Computed values

[r²SCAN] TiNb2O6 (P321), (10-10) surface: work function Φ = 4.23 eV